[r2SCAN+rVV10] AgCdInPo3 (Cm) (remark: with spin-orbit coupling): energy above competing phases = 62 meV/atom